Computed values

cubic BAs [F-43m] by HSEsol → ε_s 9
rock-salt silver monobromide [Fm-3m, cubic] by revPBE+D3 → ε_s 12; vs experimental value: static permittivity = 12.2 (293 K)
orthorhombic Ba1 Cu1 Dy2 O5 [Pnma, orthorhombic] by LDA → ε_s 21; vs experimental value: static permittivity = 14.9 (ceramic, microwave frequency)
K2Mo3O10 [C2/c] by HSE06 → ε_s 10; vs experimental value: static permittivity = 5.6 (ceramic, microwave frequency, sintered at 520 °C)